[r2SCAN] K2CN2 in C2/m: lowest optical phonon at the zone centre (negative if imaginary) = 85.27 cm⁻¹
[BEEF-vdW] MgSnTe2 in P3m1: elastic Debye temperature = 167.1 K
[PBEsol] BaCa3P4As4 in Cm: volume = 22.4 Å³ per atom
[LDA] HgP2 in C2/m: density of states within about 0.2 eV of the Fermi level = 0.370 states/eV per atom, mean Fermi velocity = 7.600 10⁵ m/s